1. CuPtPTe2 (space group Cmc21), +2% biaxial strain in the (100) plane: PET-OMat-S (machine-learned potential) energy relative to the unstrained cell 6.353 meV/atom, mean in-plane stress, positive in tension 2.282 GPa